Formula & Space group & System & Method & Remark & Result \\
\hline
Al0.67Sc0.33N with dual cation substitution by Mg (4.17%) and Hf (4.17%) in the layered-hexagonal (h-BN-type) phase, layers held planar & - & cell and ions relaxed to zero stress, single Al28Sc16Hf2Mg2N48 SQS cell & HSE06 on r²SCAN+rVV10 geometries & not checked against measurements & highest filled level relative to the wurtzite phase's (aligned at the anions) 1.13 eV; lowest empty level relative to the wurtzite phase's (aligned at the anions) -0.56 eV \\
clean Ge(001)-(2×1) & - & reaction Si2H6(g) → Si2H5* + H* (dissociative adsorption) at neighbouring atoms of two dimers in one row (bare Ge and bare Ge), 2.56 nm² surface cell & r²SCAN+rVV10 & this method missed its lab check on barriers & activation barrier (from the adsorbed state) 0.45 eV; transition-state energy (relative to the separated reactants) -0.10 eV; reverse barrier 1.39 eV; overall barrier (largest rise from any state to a later one) 0.45 eV \\
As vacancy in the interfacial region between HfO2 and the In-terminated InAs(001) substrate & - & 8.1 Å from interface 1 toward the InAs bulk, top cation-terminated (001) InAs/HfO2 boundary, bonds to 4 In & HISS & one site in one model; a metastable level in HSE06; the same calculation in HSE06 missed its lab check & transition level above valence band of InAs (+3/+2) 0.50 eV; transition level above valence band of InAs (+2/+1) 0.02 eV \\
InP & F-43m & undissociated screw dislocation with interstitial Li at its core,, Burgers vector 1/2⟨110⟩, line along ⟨110⟩, core structure: glide set, reconstructed with a double period, one defect per 16.7 Å of line & r²SCAN & this method missed its lab check in Si & binding energy to the dislocation (positive if they attract, Fermi level 0.25 eV above the valence band) 0.28 eV; binding energy to the dislocation (positive if they attract, Fermi level 0.93 eV above the valence band) 0.52 eV \\
the aqueous cleavage of the Ti-O bond of Ti(OH)3-OTi(OH)3 (a cluster model of TiO2) by F⁻ & - & no further explicit waters, etchant at 1 mol/L, a path on which the metal first binds the new group & ωB97M-V/SMD//B3LYP-D4 & this method missed its lab check; the metal has fewer neighbors than in many solids, so may react far more easily than its film; the metal may hold too few waters; with so few waters the barrier may be far off; ωB97M-V's barriers on metals are below measured ones; forms with a further bridge, which can be much lower, were left out & gas-phase electronic part of the Gibbs energy barrier at 25 °C 58.7 kJ/mol; continuum solvation part of the Gibbs energy barrier at 25 °C -21.0 kJ/mol; zero-point part of the Gibbs energy barrier at 25 °C -0.7 kJ/mol; thermal enthalpy part of the Gibbs energy barrier at 25 °C -4.5 kJ/mol; entropic (-TΔS) part of the Gibbs energy barrier at 25 °C 12.5 kJ/mol \\
Ni at the coincidence interface of Rh(111) with N-terminated wurtzite AlN(000-1) & - & one solute atom per 0.75 nm², matched at 4:3 surface cells, rotated by 30°, AlN strained by -0.1% and -0.1% & r²SCAN & not checked against measurements; an idealized interface, with no sites tried inside the AlN & free-surface segregation energy from a substitutional site in bulk Rh (negative if bound) (solute on the Rh fracture surface) -0.23 eV \\
Nb4N3 & I4/mmm & dissolved Ti, rich limits set by the pure elements or spontaneous vacancies, ignoring other compounds & PBEsol on r²SCAN geometries & the same calculation in r2SCAN missed its lab check & equilibrium activation energy of diffusion by Nb vacancies, from its most stable site (Nb-rich) 5.81 eV; equilibrium activation energy of diffusion by Nb vacancies, from its most stable site (N-rich) 3.77 eV \\
cubic Sc2O3 & Ia-3 & H_i-H_i associate, net charge 0 e & r²SCAN & such values missed their lab check, which had only other elements & initial-state Sc 2p binding-energy shift from the perfect crystal (mean over 2 atoms 2.2 Å from the defect's centre) 0.24 eV; initial-state Sc 2p binding-energy shift from the perfect crystal (one atom 2.3 Å from the defect's centre) 0.16 eV; initial-state Sc 2p binding-energy shift from the perfect crystal (one atom 2.5 Å from the defect's centre) 0.13 eV; initial-state Sc 2p binding-energy shift from the perfect crystal (one atom 3.7 Å from the defect's centre) -0.01 eV; initial-state Sc 2p binding-energy shift from the perfect crystal (one atom 3.9 Å from the defect's centre) -0.10 eV; initial-state Sc 2p binding-energy shift from the perfect crystal (one atom 4.0 Å from the defect's centre) -0.09 eV \\
SiO2(101) surface (α-cristobalite) bearing 4.9 OH/nm² as single silanols & - & reaction O-Co(EtCp)* + H2O → O-Co(OH)* + EtCpH (co-reactant's ligand exchange; following O-H* + Co(EtCp)2 → O-Co(EtCp)* + EtCpH; the grafted Co is bonded to one O and one OH of the surface), 1.63 nm² surface cell & rev-vdW-DF2//r²SCAN+rVV10 & not checked against measurements & reaction energy (from the separated reactants to the separated products) 0.77 eV; reaction energy (from the separated reactants to the adsorbed products, before desorption) -0.34 eV; desorption energy of the gaseous product 1.12 eV \\
SiH2I2 adsorbate on the (110) face of fluorinated rutile TiO2, 5.2 terminal F/nm² and 5.2 bridging F/nm² & - & adsorbed without dissociation, 0.87/nm² & r²SCAN+rVV10 & the gap nearly closes, so it's sensitive to the cell and method; the surface is metastable, as it has a lower form; at best metastable, as a reacted form is lower in r2SCAN+rVV10 & deformation energy of the surface 0.01 eV; deformation energy of the adsorbate 0.00 eV; interaction energy of the deformed adsorbate and surface -0.44 eV; nonlocal dispersion term of the adsorption energy -0.33 eV; zero-point energy change on adsorption 0.01 eV; highest harmonic wavenumber of the adsorbate 2271 cm-1 \\
short-circuited Ag(110)/Hf0.5Zr0.5O2(001)/Ag(110) capacitor with a polar Pca2_1 film & - & monodomain ordered-alloy ferroelectric 8 cation layers thick, fcc Ag constrained to its in-plane lattice, abrupt interfaces, polarization with respect to Fm-3m fluorite & r²SCAN+rVV10 & not checked against measurements & lower principal strain of the electrode to fit the film (positive if tensile) 4.9 %; higher principal strain of the electrode to fit the film (positive if tensile) 6.8 % \\
perovskite CaTiO3 with 4 Ca replaced by La and 4 Ti by Sc in a supercell of 8 formula units & - & single SQS cell clamped at its stress-free shape and volume, P1 space group, pseudocubic setting with a ≤ b ≤ c, one domain, T = 0 K & DFT-LDA & the same calculation in r2SCAN+rVV10 missed its lab check; the perovskite cell's tilts and polarity may come from its cation order; functionals disagree over twofold along one direction; the cell is polar, so this may be a frozen ferroelectric's response; r2SCAN+rVV10 overestimates undoped CaTiO3's permittivity & lowest principal static permittivity 50.5; middle principal static permittivity 119; highest principal static permittivity 160 \\
transition state for diffusion of Cl into the Si/Ti-terminated C54-TiSi2(131) surface & - & axes a < b < c, 1.4 Cl atoms/nm², between its most stable site on the surface and that 2.15 to 4.3 Å deep & rev-vdW-DF2 & the saddle leads to a state with a displaced host atom & height of Cl above the clean surface's top atoms -3.50 Å; distance from Cl to the nearest Ti 2.27 Å; distance from Cl to the nearest Si 2.37 Å; Bader charge of Cl -0.86 e \\
β-Si3N4(0001) (θ_F = 6.0 nm⁻², θ_NH = 6.0 nm⁻²) & - & etch step (*N)2SiF2 + Cl(g) → (*N)SiClF2 + *N• (Cl• breaking the Si-N back bond, from the Si side; once the site has reacted with 1 HF; the site also has a dative bond to *NH2), 1.50 nm² surface cell & RPBE//r²SCAN+rVV10 & r2SCAN+rVV10 missed its lab check on barriers; any barrier to the etchant's arrival is left out; semilocal DFT tends to lower or remove radicals' barriers; the gas has taken charge in one state, which semilocal DFT tends to put too low; the saddle covers only a later part of the step; the saddle may be that of another motion & activation barrier (from the adsorbed state) 0.13 eV; overall barrier (largest rise from any state to a later one) 0.13 eV \\
nitrided SiO2/Si(001) & - & Si atom (bonded to 1 O at 1.66 Å, 1 N at 1.70 Å and 2 Si at 2.33 to 2.42 Å; bonded to the added N; 1.1 Å into the Si from the interface) at a regular Si-Si bond with added N (charge -1; 1.0 Å into the Si from the interface) in a stack & HSE06 ΔSCF & atoms' shifts narrowly missed their lab check; one small model of the interface; the frozen core made Si's shifts 12% too large in test molecules & core-level Si 2p binding-energy shift (relative to the mean line inside the Si without the defect) 0.92 eV \\
Ti diffusion along the Σ5 (210)[001] symmetric tilt grain boundary in fcc Rh & - & - & RPBE & the same calculation in r2SCAN missed its lab check & activation energy including any defect formation (along [001]) 1.83 eV; activation energy including any defect formation (along [1-20]) 2.07 eV; activation energy in the easiest direction minus the bulk's -1.63 eV; activation energy in the easiest direction minus the bulk's, plus the segregation energy -1.69 eV \\
Pt2Al3 & P-3m1 & freestanding NW (wire axis ∥ [10-10], D = 0.44 nm), 7 atoms per unit cell, composition Al4Pt3, T = 300 K, transport along the wire axis & PBEsol + non-self-consistent spin-orbit coupling on rescaled r²SCAN geometries & not checked against measurements; partly reconstructed from the ideal cut; gapped, so only thermal carriers conduct and the value is very unsure & ballistic conductance 0.0679 G₀; ballistic conductance per cross-sectional area 0.0345 ×10¹⁵ S/m²; ratio to the bulk's ballistic conductance per area 0.0727; ratio to the bulk's conductivity (at the same constant relaxation time) 0.0289 \\
clean rutile SnO2 (110) surface & - & ordered monolayer of the phosphonic acid C7H9O3P (R-PO(OH)2 → RPO3H* + H*, R = benzyl, H* on a surface anion), 2.33 molecules/nm², 1 per cell & rev-vdW-DF2 & this kind of calculation missed its lab check; sensitive to the slab's thickness; such changes were mostly too negative; protons moved, so the layer isn't quite the equation's product & change in work function on coating (the step in the vacuum level, with no band bending) -1.04 eV \\
bare Pd(111) & - & surface Pd atom (bonded to 9 Pd, and to Co of the adsorbate; 0.1 Å above the adsorbate-free surface's top heavy atom; one of 2 alike) beside the adsorbed product of the step CoCp(CO)2 → Co(C5H5)(CO)* + CO*, coverage 0.95 per nm² & r²SCAN ΔSCF on r²SCAN+rVV10 geometries & its lab check passed, but had no case like this; may be in another magnetic state; the product may have lower forms & core-level Pd 3d5/2 binding energy (from the Fermi level, calibrated to one measured line) 335.20 eV; core-level Pd 3d5/2 binding-energy shift (relative to the substrate's own line) 0.11 eV; initial-state part of the Pd 3d5/2 shift (relative to the substrate's own line) -0.10 eV; final-state (screening) part of the Pd 3d5/2 shift (relative to the substrate's own line) 0.21 eV \\
clean Au(111) & - & ordered monolayer of the phosphonic acid C11H25O3P (R-PO(OH)2 → RPO3H* + ½ H2, R = undecyl), 3.92 molecules/nm², 2 per cell & rev-vdW-DF2 & this kind of calculation missed its lab check; such tilts were far too large; without the herringbone reconstruction & mean tilt of the tails from the surface normal 44.5 degrees \\
4H-SiC & - & Sc_Si-Be_Si associate, 4H polytype, charge 0, spin 1/2, on the quasi-cubic site of Si and the quasi-cubic site of Si, about C1 symmetry, nucleus: Be with 4 C at 1.76 to 1.91 Å, part of the defect, 1.91 Å from the atom with the most spin & HSE & the sign means little, as η is near 1 & quadrupole coupling eQVzz/h of ⁹Be 1.50 MHz; field-gradient asymmetry η 0.97 \\
hexagonal La2O3 & P-3m1 & Vac_O-Hf_La associate, charge state +1, at the O site with 6 La neighbors at 2.73 Å & r²SCAN & leaves out electrons in basins with no nucleus & Bader charge of O (one atom 3.2 Å from the defect's centre) -1.35 e; Bader charge of O (one atom 3.3 Å from the defect's centre) -1.36 e; Bader charge of O (one atom 3.4 Å from the defect's centre, the lower in value of 2 sorts there) -1.42 e; Bader charge of O (one atom 3.4 Å from the defect's centre, the higher in value of 2 sorts there) -1.36 e; Bader charge of O (one atom 3.6 Å from the defect's centre) -1.37 e; Bader charge of La (one atom 4.0 Å from the defect's centre) 2.09 e \\
wurtzite AlN & - & Y_Al-O_N associate, charge 0, spin 1/2, about C1 symmetry, nucleus: N with 4 Al at 1.87 to 1.90 Å, 1.9 Å from the atom with the most spin & DD-PBE0 on HSE06 geometries & this charge is never the stable one & isotropic ¹⁴N hyperfine coupling a 35.9 MHz; axial ¹⁴N hyperfine coupling b (A∥ = a + 2b) 2.17 MHz; quadrupole coupling eQVzz/h of ¹⁴N -0.20 MHz; net spin on the atom (in its Voronoi cell) 0.061 electrons \\
the aqueous cleavage of the Si-Si bond of Si(SiH3)F2-SiH3 (a cluster model of silicon) by HF2⁻ & - & 6 further explicit waters, etchant at 1 mol/L, associative path & r²SCAN-D4/SMD//B3LYP-D4 & this method missed its lab check; in ωB97M-V/SMD it lies below a neighboring minimum, so is no barrier from that side & Gibbs energy of the fourth transition state relative to the separated reactants (2 H transfers, 25 °C) 19.0 kJ/mol \\